First-principles data

With transition-state theory on HSE06-D3(BJ)//r2SCAN+rVV10 with a ωB97M-V cluster correction, we obtain for the reaction GeH4(g) → GeH3* + H* (dissociative adsorption) at the two atoms of one dimer (bare Si and bare Si) on otherwise Cl-covered Si(001)-2×1 (2.36 nm² cell) (remark: r2SCAN+rVV10 missed its lab check on barriers) a log10 of the rate in s⁻¹ per unoccupied site for gas-phase reactant at 1 Torr crossing the barrier at 400 °C of 4.3, a log10 of the rate in s⁻¹ per unoccupied site for gas-phase reactant at 1 Torr crossing the barrier at 600 °C of 4.0, a log10 of the rate in s⁻¹ per unoccupied site for gas-phase reactant at 1 Torr crossing the barrier at 800 °C of 3.8, a log10 of the rate in s⁻¹ per unoccupied site for gas-phase reactant at 1 Torr crossing the barrier at 1000 °C of 3.8, a log10 k_ads→TS (k in s⁻¹) at 400 °C of 9.6 and a log10 k_ads→TS (k in s⁻¹) at 600 °C of 10.2.

Calculations on the etch step (*O)Si(CH3)3 + H2O(g) → (*O)Si(CH3)2(OH) + CH4(g) (H2O replacing CH3) on α-cristobalite SiO₂(101) surface with 2.4 trimethylsiloxy groups/nm² and 2.4 OH/nm² (1.63 nm² supercell) with transition-state theory on rev-vdW-DF2//r2SCAN+rVV10 (remark: r2SCAN+rVV10 missed its lab check on barriers) yield a base-10 logarithm of the forward rate per unoccupied site in s⁻¹, from the gas at 1 Torr, 250 °C of -12.6, a base-10 logarithm of the forward rate per unoccupied site in s⁻¹, from the gas at 1 Torr, 600 °C of -6.7, a log10 k_ads→TS (s⁻¹) at 25 °C, adsorbed state as reactant of -23.8, a log10 k_ads→TS (s⁻¹) at 250 °C, adsorbed state as reactant of -8.2 and a log10 k_ads→TS (s⁻¹) at 600 °C, adsorbed state as reactant of 0.1.

With transition-state theory on RPBE//r2SCAN+rVV10, we obtain for the reaction SiH3Cl(g) → SiH3* + Cl* (dissociative adsorption) at neighbouring atoms of two dimers in one row (bare Ge and bare Ge) on H/Si(001)-(2×1), H-covered everywhere but the reaction site (2.36 nm² supercell) (remark: r2SCAN+rVV10 missed its lab check on barriers) a log10 of the rate in s⁻¹ per unoccupied site for gas-phase reactant at 1 Torr crossing the barrier at 400 °C of -0.5, a log10 of the rate in s⁻¹ per unoccupied site for gas-phase reactant at 1 Torr crossing the barrier at 600 °C of 0.1, a log10 of the rate in s⁻¹ per unoccupied site for gas-phase reactant at 1 Torr crossing the barrier at 800 °C of 0.5 and a log10 of the rate in s⁻¹ per unoccupied site for gas-phase reactant at 1 Torr crossing the barrier at 1000 °C of 0.9.